PdSnY [P-62m, hexagonal] by LDA -> density of states within about 0.4 eV of the Fermi energy 0.413 states/eV per atom
AsGa7P6 [R3, rhombohedral], Cd_Ga (site 3 of 3), substituted fraction x = 1/14 by HSE06 (remark: doubtful: it includes the strain energy of another functional's geometry) -> substitutional energy 2.01 eV
Hf2NbPd9 [P4/mmm, tetragonal], Nb_Pd^{0} (site 2 of 4), supercell size: 24 atoms by HSE12s -> density of states within about 0.4 eV of the Fermi energy 0.400 states/eV per atom
Zr5TiNbBi [Amm2] by PBEsol -> S-wave velocity of the polycrystalline material 1.948 km/s, θ_D from elastic constants 236.7 K
BiP2Te3Y6 [P-1, triclinic], Gd_Y (next to 1 Bi, 2 P and 3 Te), substituted fraction x = 1/18 by PBEsol -> lattice parameter along the a axis 4.157 Å, cell length b 8.522 Å, c lattice constant 9.466 Å, mean dopant–neighbour distance over the 6 closest atoms 3.024 Å, lattice volume change on a per-atom basis 0.161 %
AsP [P3m1, trigonal], O_i^{0}, As-rich case, periodic cell with 36 atoms by SCAN+rVV10 (remark: doubtful: it includes the strain energy of another functional's geometry) -> formation enthalpy -0.48 eV
Ni7PdSb4Zr4 [Cmc2_1, orthorhombic], distant dopant pair by HSE12s (remark: doubtful: it includes the strain energy of another functional's geometry) -> pair association energy (negative favors association) -0.042 eV
Cu2HgIn2S5 [Cm, monoclinic] by HSE06 -> theoretical electronic band gap 0.76 eV
Al2CrMn, slab cut parallel to the (110) plane, thickness t ≈ 10 Å by HSE06 -> work function φ 4.62 eV
Ca2RhN2 [I4/mmm] by SevenNet-0 (machine-learned potential) -> B_0 59 GPa
AlIn2P3 [Cm, monoclinic], (010) face, 6.1 Å thin film by TASK -> conduction band minimum below the vacuum level 4.41 eV
Co2Si2Zr [I4/mmm, tetragonal], W_Zr, substituted fraction x = 1/5 by HSE06 -> density of states within about 0.4 eV of the Fermi energy 0.308 states/eV per atom
Ga2NiRh3 [P-3m1, trigonal], (11-20) face, 6.3 Å thin film by r²SCAN -> magnetic moment per atom 0.33 Bohr magnetons per atom
Al5Nb [C2/c, monoclinic], Zr_Nb, substituted fraction x = 1/6 by rev-vdW-DF2 -> density of states within about 0.4 eV of the Fermi energy 0.389 states/eV per atom
TiVInC [P-3m1], neutral V vacancy, 32-atom cell by v2-sregTM -> density of states within about 0.4 eV of the Fermi energy 0.459 states/eV per atom, spin polarization near E_F 1.30 %, total spin magnetic moment of the cell 1.295 μB, highest spin magnetic moment among all atomic sites 0.478 μB
Al5AuPtSr [Imm2, orthorhombic] by r2SCAN+D3(BJ)-ATM -> formation enthalpy -0.69 eV per atom
L12 MnPt3 [Pm-3m], Co substituting for Mn, 25% Co by HSE06 -> density of states within about 0.4 eV of the Fermi energy 0.562 states/eV per atom, spin polarization near E_F 1.35 %, total spin magnetic moment of the cell 18.59 μB, highest spin magnetic moment among all atomic sites 4.354 μB
ordered Ga0.4Al0.6P0.8As0.2 [Imm2, orthorhombic], (010) face, 5.8 Å thin film by HSE06 -> surface formation energy 0.96 J/m2
F6K3Zn [P-1, triclinic] by r²SCAN -> lattice parameter along the a axis 5.978 Å, cell length b 6.003 Å, c lattice constant 6.240 Å
Al3N4Ti [I4/mmm, tetragonal] by optB88-vdW -> density of states within about 0.2 eV of the Fermi energy 0.301 states/eV per atom
Cs2SnTe4Zn2 [C2/m, monoclinic] by PBEsol (remark: doubtful) -> electron band mass 0.36 m₀
B5Ga2N6P [R3m, rhombohedral] by HSE06 -> formation enthalpy -0.47 eV per atom
RuTa2W [Fm-3m, cubic], V_W^{0}, 32-atom cell, chemical potentials of the pure elements by PBEsol -> formation enthalpy 1.89 eV
MnReSi2Sr2 [P-4m2, tetragonal] by PBEsol+SOC -> density of states within about 0.4 eV of the Fermi energy 0.744 states/eV per atom, highest spin magnetic moment among all atomic sites 2.728 μB, largest orbital moment magnitude on any atom 0.121 μB
As3BGaIn [Imm2, orthorhombic], Sn_In, substituted fraction x = 1/5 by LDA -> theoretical ε(lowest unoccupied) − ε(highest occupied) 0.000 eV
N4TaTi2Zr [P2/m, monoclinic], Bi_Ta, substituted fraction x = 1/4 by r²SCAN -> density of states within about 0.4 eV of the Fermi energy 0.396 states/eV per atom
ordered In0.2Ga0.8As0.4Sb0.6 [R3m, rhombohedral], (11-20) face, 6.4 Å thin film by LDA -> conduction band minimum below the vacuum level 4.70 eV
P3V5 [P6_3/mcm, hexagonal], v_V^{0} (8-fold site), supercell size: 32 atoms by r²SCAN (remark: doubtful: the result may have an error that comes from the set-up or the analysis) -> average outward breathing displacement of the defect's nearest neighbours -0.073 Å
AlInTe3 [P2_1/c, monoclinic], (010) face, 4.1 Å thin film by HSE06 -> conduction band minimum below the vacuum level 3.38 eV
Bi3GaO6 [P2_1/c, monoclinic] by PBEsol -> cell volume per atom 13.8 Å³ per atom
EuRhSi3 [I4mm, tetragonal] by MACE-MPA-0 (machine-learned potential) -> cell volume per atom 17.8 Å³ per atom
Cu4GaPt [P-3m1, trigonal], (10-10) face, 3.6 Å thin film by SG4 (remark: doubtful: it includes the strain energy of another functional's geometry) -> surface formation energy 1.72 J/m2